Calculated properties

Ga8BiAs7 (F-43m) / DFT-r2SCAN / lattice contribution to the thermal conductivity at 300 K, maximized over direction (Boltzmann equation, r2SCAN functional) 18.41 W/m-K
KLaTe2 (R-3m) / r2SCAN+rVV10 / lattice contribution to the thermal conductivity at 300 K, maximized over direction (Boltzmann equation, r2SCAN functional) 3.58 W/m-K